Calculated properties

| Formula | Symmetry | Case | Theory | Result |
|---|---|---|---|---|
| C18H10Cl2O2S2 | P-1 | pressurized to 8 GPa | r2SCAN+D3(BJ) | longest O bond length in the first coordination shell 1.225 angstrom; ΔV/V_0 -21.31 % |
| paramontroseite VO2 | Pnma | -1% uniaxial strain along [001] | DFT-r2SCAN | longest O bond length in the first coordination shell 2.084 angstrom; mean ε_trans 0.368 % |
| HfSi2O6 | C222 | pressurized to 10 GPa | DFT-r2SCAN | longest O bond length in the first coordination shell 1.594 angstrom; ΔV/V_0 -9.316 % |
| C5H5NO3S | P21/c | at 6 GPa | HSE06+D3 | longest O bond length in the first coordination shell 1.450 angstrom; ΔV/V_0 -16.44 % |